Simulation summary

PBEsol predicts that Al1 Ba2 Ga3 Te8 in No. 111 has an electron band mass of 0.23 m₀.
r2SCAN predicts that H2 Hf1 Te1 in No. 160 has a harmonic mean of the directional hole effective masses of 0.273 m₀.
BEEF-vdW gives PdAg2Sn4 in R-3m a ΔH<sub>f</sub> of -0.07 eV per atom.
r2SCAN predicts that hexagonal tungsten mononitride in No. 187 (+2% isotropic strain within the (10-10) plane) has a density of states N(E) averaged over approximately E<sub>F</sub> ± 0.2 eV of 0.524 states/eV per atom, an average electron speed at the Fermi level of 7.038 10⁵ m/s, a strain energy per atom of 20.10 meV atom⁻¹ and an average in-plane normal stress (+ tensile, − compressive) of 15.25 GPa.
PBEsol+DMFT gives Li5 Ni1 in No. 189 a largest paramagnetic-state d-shell local moment at long times of 0.113 μ_B, a max. instantaneous d moment of 0.903 μ_B and a quasiparticle mass enhancement 1/Z of 1.225.
WC gives Ge3 Si4 Sn1 in No. 8 a density of states N(E) averaged over approximately E<sub>F</sub> ± 0.2 eV of 0.038 states/eV per atom.
LDA predicts that Ag2 Cu1 Mo1 in No. 139 (keeping the MoRh<sub>2</sub>Cu lattice) has a density of states N(E) averaged over approximately E<sub>F</sub> ± 0.2 eV of 0.851 states/eV per atom and an average electron speed at the Fermi level of 2.520 10⁵ m/s.
r2SCAN predicts that Mg3Cu3S4Te2 in P3m1 (at 1 GPa) has a density of states N(E) averaged over approximately E<sub>F</sub> ± 0.4 eV of 0.562 states/eV per atom.
PBE0+SOC gives Ba3 Mo1 O6 in No. 12 ((010) biaxial strain, ε<sub>∥</sub> = +2%, ε<sub>⊥</sub> = 0) a calculated energy band gap of 4.01 eV.
optPBE-vdW gives Hg4 Se5 Zn1 in No. 119 a ΔH<sub>f</sub> of -0.22 eV per atom.
PBEsol predicts that Al1 As3 Ga3 N1 in No. 38 has a ΔH<sub>f</sub> of -0.18 eV per atom.
HSE06 predicts that Cl1 F3 Sn2 in No. 63 (remark: doubtful: it includes the strain energy of another functional's geometry) has a ΔH<sub>f</sub> of -1.95 eV per atom.